DFT results

orthorhombic Cu3PtY4 [No. 25] / DFT-r2SCAN / D_calc 7.08 g/cc / decomposition energy ΔEd (compound minus competing phases) 8 meV per atom / cohesive energy 4.76 eV per atom / D(EF) 0.69 per eV per atom
Ti3TaAl2C2 [P3m1] / DFT-r2SCAN / D_calc 6.00 g/cc / decomposition energy ΔEd (compound minus competing phases) 2 meV per atom / cohesive energy 6.32 eV per atom / D(EF) 0.34 per eV per atom
hexagonal Y5Sb3 [No. 193] / DFT-PBEsol / D_calc 6.33 g/cc / decomposition energy ΔEd (compound minus competing phases) -53 meV per atom / D(EF) 0.89 per eV per atom
hexagonal Al3Cu2Ca [No. 191] / DFT-r2SCAN / D_calc 4.06 g/cc / decomposition energy ΔEd (compound minus competing phases) -9 meV per atom / cohesive energy 3.80 eV per atom / D(EF) 0.25 per eV per atom
tetragonal ZnAuSc2 [No. 123] / r²SCAN+rVV10 / D_calc 7.84 g/cc / decomposition energy ΔEd (compound minus competing phases) -9 meV per atom / cohesive energy 4.13 eV per atom / D(EF) 0.37 per eV per atom
Y24Cu7NiO48 [P-1] / r²SCAN+U / D_calc 5.49 g/cc / decomposition energy ΔEd (compound minus competing phases) 39 meV per atom
alpha-Zr [No. 194] / DFT-r2SCAN / D_calc 6.45 g/cc / decomposition energy ΔEd (compound minus competing phases) 12 meV per atom / cohesive energy 5.68 eV per atom / D(EF) 0.76 per eV per atom [lab value: density 6.5 g/cm³ (α, hcp, 298 K), cohesive energy 146 kcal/mol, or 6.33 eV per atom (hcp, heat of sublimation)]
cubic Ir4Sc11 [No. 225] / DFT-r2SCAN / D_calc 7.05 g/cc / decomposition energy ΔEd (compound minus competing phases) -47 meV per atom / cohesive energy 5.60 eV per atom / D(EF) 0.85 per eV per atom
monoclinic ordered Sr0.25Ca0.75HfO3 [No. 6] / DFT-r2SCAN / D_calc 7.14 g/cc / decomposition energy ΔEd (compound minus competing phases) 8 meV per atom / cohesive energy 7.02 eV per atom
orthorhombic ordered Mg0.25Cd0.75Te [No. 38] / DFT-r2SCAN / D_calc 5.19 g/cc / decomposition energy ΔEd (compound minus competing phases) 2 meV per atom / cohesive energy 2.44 eV per atom
Hf5Co2Te2 [Cmcm] / DFT-r2SCAN / D_calc 11.52 g/cc / decomposition energy ΔEd (compound minus competing phases) 45 meV per atom / cohesive energy 5.62 eV per atom / D(EF) 0.54 per eV per atom
trigonal GaCu2Sc3 [No. 164] / DFT-r2SCAN / D_calc 5.22 g/cc / decomposition energy ΔEd (compound minus competing phases) 6 meV per atom / cohesive energy 4.20 eV per atom / D(EF) 0.68 per eV per atom
tetragonal Bi3Ca5O [No. 140] / r²SCAN+rVV10 / D_calc 5.54 g/cc / decomposition energy ΔEd (compound minus competing phases) 19 meV per atom / cohesive energy 3.95 eV per atom / D(EF) 0.31 per eV per atom
rhombohedral Ac2CI2 [No. 166], spin-paired calculation / r²SCAN+rVV10 / D_calc 6.90 g/cc / cohesive energy 4.68 eV per atom
NiAs-type VP [No. 194] / optB86b-vdW / D_calc 5.15 g/cc / decomposition energy ΔEd (compound minus competing phases) 9 meV per atom / D(EF) 0.65 per eV per atom [lab value: density 5 g/cm³ (X-ray)]
tetragonal AlBe2AgTe4 [No. 82] / r²SCAN+rVV10 / D_calc 5.30 g/cc / decomposition energy ΔEd (compound minus competing phases) 30 meV per atom / cohesive energy 3.49 eV per atom
CrB-type PtHf / DFT-r2SCAN / D_calc 16.63 g/cc / decomposition energy ΔEd (compound minus competing phases) -139 meV per atom / cohesive energy 7.24 eV per atom / D(EF) 0.40 per eV per atom
cubic Sn2K2S3 [No. 199] / r²SCAN+rVV10 / D_calc 3.13 g/cc / decomposition energy ΔEd (compound minus competing phases) 46 meV per atom / cohesive energy 3.49 eV per atom
triclinic Nb4In3NiBi8O28 [No. 1] / DFT-r2SCAN / D_calc 7.66 g/cc / decomposition energy ΔEd (compound minus competing phases) 26 meV per atom / cohesive energy 4.98 eV per atom
monoclinic Sc4La4BO10 [No. 12] / DFT-r2SCAN / D_calc 5.55 g/cc / cohesive energy 6.73 eV per atom
rhombohedral AlCdSbS [No. 160] / r²SCAN+rVV10 / D_calc 4.51 g/cc / decomposition energy ΔEd (compound minus competing phases) 37 meV per atom / cohesive energy 3.28 eV per atom
orthorhombic CuNi2Y2 [No. 71] / DFT-PBEsol / D_calc 6.90 g/cc / decomposition energy ΔEd (compound minus competing phases) -5 meV per atom / D(EF) 0.59 per eV per atom
triclinic Ga16CuBi8S31 [No. 1] / DFT-r2SCAN / D_calc 4.58 g/cc / decomposition energy ΔEd (compound minus competing phases) 56 meV per atom / cohesive energy 3.49 eV per atom
rhombohedral SnCu4P10 [No. 160] / DFT-r2SCAN / D_calc 4.18 g/cc / decomposition energy ΔEd (compound minus competing phases) -24 meV per atom / cohesive energy 3.69 eV per atom